Calculated properties

1. a free-standing (100) film of 6 cation layers cut from polar orthorhombic (Pca21) HfO2, polar axis c, with 2 HCl taken up on each face per 25 Å² cell: LDA on r²SCAN+rVV10 geometries (remark: not checked against measurements; sensitive to the arrangement of H) unsigned vacuum potential jump ΔV_vac between opposite faces 0.00 eV
2. a-InGaZnO4 model prepared by cooling at 270 K/ps, O atom (bonded to 2 In and 1 Ga; 2.73 Å from the defect) at an O vacancy (charge +2; the missing O was bonded to 1 In and 2 Ga; nearest metals Ga at 1.6 Å, Ga at 2.1 Å, In at 2.3 Å, In at 3.3 Å and Zn at 3.6 Å): HSE06 on r²SCAN geometries (remark: such values missed their lab check; a learned potential made the glass; includes a lasting rearrangement of the glass) C_Q (e²qQ/h) of ¹⁷O 3.78 MHz
3. α-cristobalite SiO2(101) slab with single (Q3) silanols at a coverage of 4.9 nm⁻², O atom (in Cl3H2HfO3Si; bonded to Si and Hf) of the adsorbed product of the step Si-O-H* + HfCl4 → Si-O-HfCl3* + HCl (earlier: SiCl4 binds at O-H and loses Cl as HCl, then H2O replaces the grafted group's Cl with OH, releasing HCl (three times)), θ = 0.61 nm⁻²: HSE06 ΔSCF on r²SCAN+rVV10 geometries (remark: not checked against measurements; the product may have lower forms) O 1s chemical shift referenced to the oxygen atom bonded to 2 H in the free H2O molecule -2.66 eV
4. reaction Ru(cymene)(chd)(g) + 32 N2O(g) → Ru(s) + 16 CO2(g) + 11 H2(g) + 32 N2(g), chd: 1,3-cyclohexadiene, cymene: p-cymene: ωB97M-V with measured sublimation enthalpies (remark: this method missed its lab check) reaction enthalpy ΔH at T = 298 K -94.93 eV
5. CHCHCHCCHCHO* → CHCHCHCCHCO* + H* on Ir(111): harmonic transition-state theory on r²SCAN+rVV10//rev-vdW-DF2 (remark: the same calculation in rev-vdW-DF2 missed its lab check on barriers) log10 of the forward rate constant in s⁻¹ at 200 °C 11.2, log10 of the forward rate constant in s⁻¹ at 300 °C 11.5, log10 of the forward rate constant in s⁻¹ at 400 °C 11.7, base-10 logarithm of the per-site reverse rate constant in s⁻¹ at 300 °C and unit coverages 5.3
6. (0001)-oriented β-Si3N4 with surface concentrations of 6.0 × 10¹⁴ NH2/cm² and 6.0 × 10¹⁴ NH/cm², N atom (in F5H5HfN3W; bonded to 3 H and Hf; donating an H bond to F, donating an H bond to N) of the adsorbed product of the step Hf-N-H* + WF6 → Hf-N-WF5* + HF (earlier: HfCl4 binds at N-H and loses Cl as HCl, then NH3 replaces the grafted group's Cl with NH2, releasing HCl (three times)), θ = 0.67 nm⁻²: r²SCAN+rVV10 (remark: the product may have lower forms) minimum N–H bond length 1.01 angstrom, distance from N to its farthest bonded H neighbor 1.03 angstrom, d(N–Hf) 2.33 angstrom, H···N distance as donor D in D–H···N 2.08 angstrom, H···F distance as donor D in D–H···F 1.95 angstrom, z coordinate relative to the highest non-hydrogen atom of the slab without adsorbate 2.1 angstrom
7. amorphous In-Ga-Zn oxide (In:Ga:Zn = 2:1:3), Zn atom (neighbours O at 1.92 and 1.92 Å; H at 1.55 Å; nearest metal Zn at 2.90 Å; 1.55 Å from the defect) at an O vacancy holding two H (charge 0; as two H on metals; the missing O was bonded to 1 In and 2 Zn; nearest metals Zn at 2.2 Å, In at 2.2 Å, Zn at 2.4 Å, In at 2.9 Å and Zn at 3.2 Å): DFT (r2SCAN) (remark: such values missed their lab check; a learned potential made the glass) QCC C_Q for Zn-67 57.8 MHz, quadrupolar asymmetry parameter ηQ 0.40
8. Si(100) (2×1) surface with two H per dimer, one on each dimer atom, reaction Si-H* + AlEt3 → Si-AlEt2* + C2H6 (ligand exchange on a hydrogen-ended surface), slab model with a 1.18 nm² lateral cell: RPBE//r²SCAN+rVV10 (remark: not checked against measurements) adsorption energy before reaction (negative if bound) 0.44 eV, energy change on going from the separated reactants to the separated products -0.48 eV, reaction energy to the adsorbed product state, referenced to the separated reactants, before desorption -0.06 eV, E_des of the gaseous product -0.42 eV